Simulation summary

Crystal, System, Theory, Remark, Shortest Mg-N bond length between adsorbate and surface [Å], Largest Δr(Mg–C) upon adsorption [Å], Largest Δr(C–C) upon adsorption [Å]
MgCp2 adsorbed on β-Si3N4(0001) with 6.0 NH2 and 6.0 NH per nm², 0.67 intact molecules per nm², r²SCAN+rVV10, "partly dissociated, with a bond stretched by over 18%", 2.17, 0.977, 0.015